Computed values

## Cs₆BiSbS₆ (R3m)
GGA-PBEsol results
volume per atom: 36.6 Å3/atom

## MgCdZnSe₃ (P6₃mc), at 3 GPa
evGW0@r2SCAN results
strong optical absorption onset E_onset at 10 μm⁻¹: 3.986 eV
reflectivity at 589 nm: 16.67 %
optical constant n at 589 nm: 2.380
k at 589 nm: 0.000
optical constant n at 193 nm: 2.582
k at 193 nm: 1.501

## Ca₃MnBi₂O₉ (P-3m1)
HSE results
D(E) averaged from about 0.4 eV below to about 0.4 eV above EF: 0.070 states/eV per atom
DOS spin polarization near EF: 9.50 %
maximum site-projected spin moment: 3.076 μ_B

## Pb₅Se₂I₆ (C2/m), on the lattice of Pb5S2I6
DFT-LDA results
calculated Eg^dir: 1.466 eV

## RbMg₄Bi₃ (P4/mmm)
SevenNet-l3i5 (machine-learned potential) results
volume per atom: 33.7 Å3/atom

## K₂ScInO₄ (P-6m2)
CAM-B3LYP results
calculated Eg^dir: 7.053 eV

## LiHg₂TlTe₄ (P1)
r²SCAN results
remark: doubtful: the gap is so narrow that the bands may be inverted
hole eff. mass (directional harmonic avg.): 0.119 m_0

## InSeCl₇ (P1), at 4 GPa
PBEsol+D3(BJ) results
calculated Eg^dir: 2.949 eV